When CaHfTeO6 in P-31c is calculated with r2SCAN, the mean atoms-in-molecules (AIM) charge on Ca is 1.68 e, the mean atoms-in-molecules (AIM) charge on Hf is 2.72 e, the mean atoms-in-molecules (AIM) charge on Te is 3.44 e and the mean atoms-in-molecules (AIM) charge on O is -1.31 e.
When YNbSi in P4/nmm is calculated with r2SCAN (remark: metallic, and in good metals electrons carry most of the heat), the B/G ratio is 1.95, the P-wave velocity VP is 5.68 km s⁻¹, the transverse sound velocity is 3.13 km s⁻¹, the Debye-averaged speed of sound is 3.49 km s⁻¹, the Debye temperature is 378 K and the minimum lattice contribution to the thermal conductivity is 0.88 W m⁻¹ K⁻¹.
We ran r2SCAN on Zn11AlSn in C2/m and found that its average Bader volume per Zn atom is 15.5 Å³, its average Bader volume per Al atom is 11.6 Å³ and its average Bader volume per Sn atom is 23.9 Å³.
When YBi2F11 in Ibam is calculated with r2SCAN, the electric field gradient Vzz at Y is 5.06 ×10²¹ V/m², the asymmetry parameter η of the Y EFG tensor is 0.11, the electric field gradient Vzz at Bi is 7.78 ×10²¹ V/m², the asymmetry parameter η of the Bi EFG tensor is 0.43, the magnitude of the Bi quadrupole coupling constant is 79.4 MHz and the highest Bi NQR frequency is 13.0 MHz.
When BaSn₂Te₃ in C2/c is calculated with r2SCAN+rVV10, the elastic modulus c11 is 81.3 GPa, the elastic modulus c12 is 3.7 GPa, the elastic modulus c13 is 28.3 GPa, the elastic modulus c22 is 57.7 GPa, the elastic modulus c23 is 3.3 GPa and the elastic modulus c33 is 76.4 GPa.
We ran r2SCAN+rVV10 on C5H6ClN3 in P21/c and found that its electron effective mass m* is 5.80 m₀.
When rhodonite (MnSiO₃) is calculated with r2SCAN+U, the shear modulus is 45.3 GPa, the elastic modulus is 118 GPa, the Poisson ratio is 0.31, the density is 3.74 g/cm³, the modulus of hydrostatic compression is 101 GPa and the universal anisotropy is 0.62. Experimentally, MnSiO3 (P-1) has a density of 3.72 g/cm³ (rhodonite, triclinic). Experimentally, MnSiO3 (clinopyroxene P21/c) has a bulk modulus of 102 GPa.
We ran HSE06 on NbOI₂Br in C2 and found that its computed energy gap is 1.82 eV.
We ran r2SCAN on SrInSn in P-6m2 and found that its magnitude of the In quadrupole coupling constant is 25.6 MHz, its highest In NQR frequency is 4.27 MHz, its electric field gradient Vzz at Sn is -12.1 ×10²¹ V/m² and its asymmetry parameter η of the Sn EFG tensor is 0.00.
We ran r2SCAN+rVV10 on Ba₂HoInS₅ in Cmc2₁ and found that its nearest-neighbour bond length d(In–S) is 2.40 Å, its nearest-neighbour bond length d(Ho–S) is 2.61 Å and its nearest-neighbour bond length d(Ba–S) is 3.14 Å.
When Fe₅CoPt₂ in I4/mmm is calculated with r2SCAN, the small-sphere absorption in water over the 400–700 nm range is 15 μm²/μm³ and the small-sphere absorption in water over the 700–1350 nm range is 5.0 μm²/μm³.
When KNpF₈ in P4/nmm is calculated with r2SCAN shifted to the HSE06 gap, the photon energy at which the direct absorption coefficient reaches 1 μm⁻¹ is 3.47 eV, the computed absorption threshold measured from the band-gap energy is 0.05 eV, the photon energy at which the direct absorption coefficient reaches 10 μm⁻¹ is 3.53 eV, the 589 nm absorption coefficient due to k-conserving transitions is 0.00 per μm and the ideal solar cell efficiency for a 0.5 μm thick absorber with direct absorption only is 1.4 %.